HSE06 gives CuSiP in R3m a calculated E_gap of 1.42 eV.
Boltzmann equation in r2SCAN+rVV10 predicts that MgSb2Te4 in R-3m, no. 166 (temperature: 300) has an average lattice thermal conductivity at 300 K from the Boltzmann transport equation with r2SCAN of 1.59 W m⁻¹ K⁻¹, a lowest principal lattice thermal conductivity at 300 K from the phonon Boltzmann equation with r2SCAN force constants of 0.62 W m⁻¹ K⁻¹, a highest-to-lowest directional ratio of lattice thermal conductivity κl at 300 K obtained by solving the BTE with r2SCAN force constants of 3.32, a mean relative phonon linewidth at 300 K (BTE, r2SCAN) of 3.67 % and a proportion of κL due to wave-like phonon tunnelling at 300 K (Boltzmann equation, r2SCAN) of 8.50 %.